Q: What does r2SCAN+U give for Cs2RbNpF8 in I-4m2?
A: The V_zz(Rb) is -2.01 ×10²¹ V/m², the quadrupole asymmetry parameter for rubidium is 0.07, the Rb quadrupolar coupling constant C_Q (absolute value) is 6.49 MHz, the max. NQR freq. (Rb) is 3.25 MHz, the V_zz(F) is 7.09 ×10²¹ V/m² and the quadrupole asymmetry parameter for fluorine is 0.22.

Task: estimate the HSE06 result for NaDySiO4 in Pnma (remark: 4f levels left out).
Answer: theoretical minimum direct band gap 6.19 eV

Q: What does r2SCAN give for Mg5GaAl2 in Cmcm?
A: The ω_p is 6.37 eV, the RMS Fermi velocity is 8.65 ×10⁵ m/s, the resistivity–mean free path product (ρλ) is 11.3 ×10⁻¹⁶ Ω m², the min. plasma freq. is 5.87 eV, the maximum Drude plasma frequency is 6.66 eV and the resistivity–mean free path product along the best axis is 10.5 ×10⁻¹⁶ Ω m².

Q: What does r2SCAN give for K2LaPrO4 in P2/m?
A: The hole effective mass at 2° from the a axis is 1.0 m_0, the m_h* along b is 1.8 m_0 and the effective hole mass along a direction tilted 2° from the normal to the a–b plane is 6.4 m_0.

Task: estimate the r2SCAN result for AgBSe2 in Cc.
Answer: 4d orbital population per Ag atom (occupied states) 9.9, mean energy of the filled silver 4d states measured from the valence band edge -3.38 eV, 2p orbital population per B atom (occupied states) 2.3, 4p orbital population per Se atom (occupied states) 4.4 and mean energy of the filled selenium 4p states measured from the valence band edge -3.23 eV

Q: What does r2SCAN+U shifted to the HSE06 gap give for NaCo2FeF8 in Cmmm?
A: The optical absorption edge at 1 μm⁻¹ (direct transitions only) is 2.99 eV, the theoretical absorption onset energy minus bandgap is 0.12 eV, the optical absorption edge at 10 μm⁻¹ (direct transitions only) is 3.76 eV, the absorption coefficient at 589 nm from direct transitions is 0.00 per μm and the ideal solar cell efficiency for a 0.5 μm thick absorber with direct absorption only is 2.1 %.

Q: What does r2SCAN give for La2SiO5 in P21/c?
A: The effective mass of electrons is 2.00 m_0.

Q: What does r2SCAN give for Ca2Cu3ZnSn4 in P-4m2?
A: The real dielectric function ε_1(633 nm) is 1.1 and the imaginary dielectric function ε_2(633 nm) is 12.

Q: What does HSE06 give for MoSb4O12 in I4/mmm?
A: The max abs(m) in Mo atomic spheres is 1.31 μB.

Q: What does r2SCAN+rVV10 give for HfBi4 in P4/mcc?
A: The ħω_p (intraband, unscreened) is 3.96 eV, the minimum principal-axis bare plasma energy ħω_p,min is 3.47 eV, the energy of the lowest plasmon mode is 15.62 eV, the plasmonic figure of merit −ε′/ε″ at 633 nm is 0.17, the solar energy absorption of an opaque layer is 38 % and the fraction of daylight transmitted by a 10-nm-thick film is 20 %.

Q: What does r2SCAN give for DyZnPO in R-3m?
A: The effective mass of electrons is 0.74 m_0.

Task: estimate the r2SCAN result for Zr4MnCu3 in P4/mmm.
Answer: interband ε_2 at 0.5 eV 76, interband ε_2 at 0.75 eV 56, interband ε_2 at 1 eV 34, interband ε_2 at 1.25 eV 22, interband ε_2 at 1.5 eV 17 and interband ε_2 at 2 eV 14

Q: What does r2SCAN shifted to the HSE06 gap give for LaAgF4 in P4/mmm?
A: The optical absorption edge at 1 μm⁻¹ (direct transitions only) is 6.23 eV, the theoretical absorption onset energy minus bandgap is 1.40 eV, the optical absorption edge at 10 μm⁻¹ (direct transitions only) is 7.19 eV, the absorption coefficient at 589 nm from direct transitions is 0.00 per μm and the ideal solar cell efficiency for a 0.5 μm thick absorber with direct absorption only is 0.0 %.

Task: estimate the r2SCAN result for Sr2Cu3ZnSn4 in P-4m2.
Answer: interband ε_2 at 0.5 eV 51, interband ε_2 at 0.75 eV 26, interband ε_2 at 1 eV 18, interband ε_2 at 1.25 eV 14, interband ε_2 at 1.5 eV 13 and interband ε_2 at 2 eV 8.6

Q: What does r2SCAN+rVV10 give for Rb2NaTaS4 in P-1?
A: The mean atomic volume is 29.4 Å³ per atom.

Q: What does r2SCAN give for Fe2Rh5Zn in I4/mmm?
A: The mean atomic volume is 13.4 Å³ per atom.

Q: What does r2SCAN give for LuCuIn in P-62m?
A: The 5s orbital population per In atom (occupied states) is 1.1, the band center ε_5s − E_F of occupied In states is -6.08 eV, the 5p orbital population per In atom (occupied states) is 2.5 and the band center ε_5p − E_F of occupied In states is -2.74 eV.

Q: What does r2SCAN give for AgMnS2 in P63/mmc?
A: The ΔH_f is -0.59 eV per atom.

Task: estimate the r2SCAN+rVV10 shifted to the HSE06 gap result for Cs2KSb in P63/mmc.
Answer: refractive index perpendicular to the c axis at 589 nm 2.33 and RI at 589 nm (along c) 3.03

Task: estimate the r2SCAN result for Mg3Bi in P63/mmc.
Answer: 400–700 nm absorption cross section per volume of a sphere in water in the small-particle limit 11 μm²/μm³ and 700–1350 nm absorption cross section per volume of a sphere in water in the small-particle limit 2.7 μm²/μm³

Q: What does r2SCAN shifted to the HSE06 gap give for Ho2Si4CN6 in P21/c?
A: The n (E ∥ b, λ = 589 nm) is 2.26, the n(589 nm) nearly ⊥ ab is 2.27 and the refractive index for 589 nm light polarised at an angle of 4° to the a-axis is 2.28.

Task: estimate the r2SCAN result for Sc4Ir7P6 in Im-3m.
Answer: mean atomic volume 14.8 Å³ per atom

Task: estimate the r2SCAN result for Ca3MgSn2 in Ibam.
Answer: average atomic basin volume of calcium from Bader analysis 17.0 Å3, average atomic basin volume of magnesium from Bader analysis 9.4 Å3 and average atomic basin volume of tin from Bader analysis 61.3 Å3

Q: What does r2SCAN give for BaScHS2 in P4/mmm?
A: The ΔH_f is -1.88 eV per atom.